| Formula | Space group | Case | Theory | Remark | Specific surface energy [J/m²] |
|---|---|---|---|---|---|
| B20 RuGe | P213 | (001) surface, 4.8 Å film | r2SCAN+rVV10 | doubtful: it includes the strain energy of another functional's geometry | 1.6 |
| ScCo₂Si₂(100) surface | I4/mmm | d_slab = 5.6 Å | DFT (PBEsol) | - | 2.6 |